According to HSE06 on r2SCAN geometries, an O atom (bonded to 1 In and 2 Ga; 3.06 Å from the defect) at an O vacancy (charge +2; the missing O was bonded to 1 Ga and 2 Zn; nearest metals Zn at 2.3 Å, Ga at 2.3 Å, Ga at 3.0 Å, Zn at 3.2 Å and Ga at 3.8 Å) in low-density non-crystalline InGaZnO<sub>4</sub> (mass density 5.53 g/cm³) (remark: such values missed their lab check; a learned potential made the glass; includes a lasting rearrangement of the glass) has a ¹⁷O NMR quadrupolar coupling parameter C_Q of 5.52 MHz.